Q: What does r²SCAN+D3(BJ)-ATM give for AlCu2InO4 (space group R-3m) (remark: doubtful)?
A: The directional harmonic mean hole mass ⟨1/mh*⟩⁻¹ is 2.914 mₑ.

Q: What does rVV10 give for C22H12Te4 (space group P-1) (remark: doubtful: two programs disagree under rVV10)?
A: The directional harmonic mean hole mass ⟨1/mh*⟩⁻¹ is 2.990 mₑ.

Task: estimate the HISS result for C6H10Cl4N4Pt (space group P-1) (at a pressure of 0.5 GPa) (remark: doubtful).
Answer: directional harmonic mean hole mass ⟨1/mh*⟩⁻¹ 4.236 mₑ

Task: estimate the DFT (LDA) result for CO2 (space group Pa-3) (remark: doubtful).
Answer: directional harmonic mean hole mass ⟨1/mh*⟩⁻¹ 5.186 mₑ

Q: What does DFT-r2SCAN give for Zn2Si2P3Sb (space group C2)?
A: The directional harmonic mean hole mass ⟨1/mh*⟩⁻¹ is 0.232 mₑ.

Q: What does SCAN give for GaAl4Sb5 (space group I-4m2)?
A: The directional harmonic mean hole mass ⟨1/mh*⟩⁻¹ is 0.158 mₑ.

Q: What does WC give for CaGeTe2 (space group P4/mmm)?
A: The directional harmonic mean hole mass ⟨1/mh*⟩⁻¹ is 0.129 mₑ.

Task: estimate the DFT-r2SCAN result for BaPb2SeTe2 (space group Immm) (keeping the SrPb2Te2Se lattice) (remark: doubtful).
Answer: directional harmonic mean hole mass ⟨1/mh*⟩⁻¹ 0.224 mₑ